{"formula": "Pd5In2Sn", "sg": "I4/mmm", "xc": "DFT-r2SCAN", "imaginary part of the interband dielectric function at 0.5 eV": 75, "imaginary part of the interband dielectric function at 0.75 eV": 32, "imaginary part of the interband dielectric function at 1 eV": 15, "imaginary part of the interband dielectric function at 1.25 eV": 10, "imaginary part of the interband dielectric function at 1.5 eV": 8.7, "imaginary part of the interband dielectric function at 2 eV": 7.7}